HSE06 gives oxygen-site selenium (Se_{O}) in ScOF in P4₁2₁2 (1 of 16 replaced) a lattice constant a of 4.941 angstrom, a c of 6.414 angstrom, an average distance from the dopant site to its 3 nearest neighbors of 2.516 angstrom and a relative change in mean atomic volume of 3.018 %. HSE06 gives LaIrGe₂Si in I4mm a computed band-gap energy of 0.00 eV. r²SCAN predicts that Zn substituting for Fe in fcc Fe in Fm-3m (1 in 27) has a lattice constant a of 3.653 angstrom, an average distance from the dopant site to its 12 nearest neighbors of 2.571 angstrom and a relative change in mean atomic volume of -0.002 %. HSE06 gives Sr2Pd4CuSi3 in P-4m2 a N(E) within ~0.4 eV of EF of 0.422 states/eV per atom. HSE06+D3 predicts that SrCaI₄ in P2/m has an average spacing between neighboring layers of 7.148 angstrom. GGA-PBEsol predicts that Y₅Te in P4/mmm has an elastic modulus C33 of 49.43 GPa, an elastic modulus C44 of 35.71 GPa, a ν_VRH of 0.274, a longitudinal wave velocity of the polycrystalline aggregate of 3.884 km/s, a polycrystalline shear wave velocity of 2.168 km/s and a Debye temperature from elastic constants of 232.9 K. r²SCAN gives a neutral oxygen vacancy (V_{O}) (site 2 of 4) in Cd₂BiAsO₆ in Cmc2₁ (supercell size: 40 atoms, reference: pure elements) a ΔEf of 2.40 eV. PBEsol+D3(BJ) gives a (010)-oriented CsLiCd₃O₄ surface in Cm (film thickness 7.5 Å) an E_vac − E_CBM of 3.50 eV. GGA-PBEsol predicts that Ga substituting for Si (site 3 of 3) in Y2Ir3Si5 in C2/c (1 in 20) has a N(E) within ~0.4 eV of EF of 0.369 states/eV per atom. HSE06 gives a (101̄0)-oriented Ti₂TaZn₆ surface in P6/mmm (film thickness 6.3 Å) a computed band-gap energy of 0.00 eV. optB88-vdW predicts that Hf substituting for Y in YIr2Si2 in Cmme (1 in 6) has a N(E) within ~0.4 eV of EF of 0.447 states/eV per atom. MS0 predicts that titanium-site zirconium (Zr_{Ti}) (13-fold site) in Ti₄MnAu₃ in P4/mmm (dopant: Zr, 25%) has a N(E) within ~0.4 eV of EF of 0.696 states/eV per atom, a spin polarization P close to the Fermi level of 6.65 %, a net spin magnetization integrated over the cell of 1.935 Bohr magnetons and a largest single-site spin moment (m_max) of 0.763 Bohr magnetons. HSE06 predicts that CaAg₂GeS₂Se₂ in C2 has a lattice constant a of 10.27 angstrom, a unit-cell edge length b of 7.270 angstrom, a c of 6.902 angstrom, a density of 4.724 g/cc, an average nearest-neighbor distance ⟨dNN⟩ of 2.408 angstrom and an average nearest-neighbor distance around Ag (CN = 2) of 2.518 angstrom. r²SCAN predicts that In₅Ga₃As₈ in R3 has a lattice constant a of 10.33 angstrom and a c of 12.55 angstrom. r²SCAN gives the (110) surface of VMnRuZn in F-43m (8.3 Å film) (remark: doubtful) a computed band-gap energy of 0.00 eV. OFR2 predicts that a neutral Ir-on-Au antisite in V6IrAu in Pm-3 (32-atom cell) has a N(E) within ~0.4 eV of EF of 1.003 states/eV per atom. GGA-PBEsol gives a neutral platinum vacancy (V_{Pt}) (site 1 of 3) in Pt₅Ag₃ in Cm (32-atom supercell, Pt-rich conditions) a ΔEf of 1.39 eV. GGA-PBEsol gives germanium-site silicon (Si_{Ge}) (4-fold site) in CeIrGe₃ in I4mm (1 of 15 replaced) a net spin magnetization integrated over the cell of 2.443 Bohr magnetons and a largest single-site spin moment (m_max) of 0.461 Bohr magnetons. r²SCAN predicts that a (101)-oriented Ag₄CuZn₅ surface in P4/mmm (film thickness 11.5 Å) (remark: doubtful: the cells may differ in a second way, such as a distortion that only some of them made, so their differences needn't come from the stated change) has a surface energy σ of 1.16 J m-2. rVV10 predicts that a 2D slab of ZrCl in P3̄m1 (1-layer slab) has a WF of 4.68 eV. rVV10+SOC predicts that a 2D slab of Ag₂RuBr₆ in R3̄ (1-layer slab) has a net magnetic moment μ of 0.22 Bohr magnetons per atom. MS-B86bl gives a (100) slab of NiHfAs₂ (slab thickness of about 10 Å, surface indexed in the ordered cell) a WF of 4.29 eV. SCAN gives MgNi₄O₈ in R3̄m (remark: not the ground state) a largest single-site spin moment (m_max) of 1.677 Bohr magnetons. HSE06 predicts that Al₂NP in Cm has a shortest nearest-neighbor distance of 1.896 angstrom.